{"compound": "Zn substituted for Ti at the (113) twin boundary in TiSi2 (C54 structure)", "system": "1.4 solute atoms per nm², with a the shortest axis and c the longest", "method": "RPBE", "remark": "not checked against measurements", "most-stable-site segregation energy, bulk TiSi2 same-site reference, negative when bound [eV]": -1.53}